Relaxed structures from a DFT study of these cases:
- rock-salt MgO with 8 Sr for Mg in 16 formula units; one quasi-random cell, stress-free
- rock-salt SrO; stress-free

They can include metastable forms, forms that only their symmetry keeps from distorting, and reference structures, such as a clean host or a free molecule. Many lattices were held, and may come from another functional. Learned potentials proposed many of the starting structures, and made any amorphous part.

A crystal, started in the rock salt structure (8 Mg, 16 O and 8 Sr atoms), relaxed in PBEsol with the lattice free:
32
Lattice="4.7399 4.5461 4.8804 4.8677 4.67 -5.1327 -4.8177 4.7474 -5.0047" pbc="T T T"
Sr 0.018 6.976 -7.401
Mg 2.978 7.078 -5.303
O 2.54 9.126 -5.269
Sr -0.043 4.683 -4.927
O -0.715 7.058 -4.938
O 4.652 11.463 -4.84
O 3.081 7 -3.348
Mg 5.031 7.155 -3.129
Mg -0.646 7.2 -2.931
Sr 2.383 4.971 -2.651
O 7.058 7.176 -2.746
Sr -2.361 4.687 -2.552
O 4.926 4.836 -2.58
Sr 2.443 9.028 -2.587
O -0.157 9.136 -2.572
O 4.993 9.12 -2.51
O 7.397 11.333 -2.539
O 2.219 2.326 -2.367
O -0.038 5.364 -2.392
Mg 7.064 9.249 -2.404
Mg 0.062 4.947 -0.353
O 7.204 9.355 -0.359
O 0.188 2.515 -0.293
Mg 2.192 2.78 -0.33
Sr 4.796 4.603 -0.117
O 2.179 4.832 -0.125
Sr 7.106 6.863 -0.101
O 2.343 8.601 -0.109
Sr 0.008 9.138 -0.091
Mg 2.565 6.725 0.498
O 4.634 6.865 0.557
Mg 4.841 6.527 2.506
